Computed values

compound	space group	theory	result
Ag3F4 (silver fluoride)	R-3m	r²SCAN+rVV10	μ_0M 0.12 T; spin polarisation at the Fermi level -96 %
BaYCoMnO5	Pm	r²SCAN	μ_0M 0.17 T; spin polarisation at the Fermi level 35 %
Ba2AgAl intermetallic	R3m	r²SCAN+rVV10	μ_0M 0.014 T; spin polarisation at the Fermi level 56 %
AgNiS2O8	P-1	r²SCAN	μ_0M 0.081 T
Ge2VI6	C2/m	r²SCAN+U+rVV10	μ_0M 0.11 T
Sr6AgN (strontium silver nitride)	C2/m	r²SCAN+rVV10	μ_0M 0.023 T; spin polarisation at the Fermi level 16 %
HfVS4	C2/m	r²SCAN+rVV10	μ_0M 0.097 T; spin polarisation at the Fermi level 97 %
LuMnRh2 intermetallic	Fm-3m	r²SCAN	μ_0M 0.83 T; spin polarisation at the Fermi level 28 %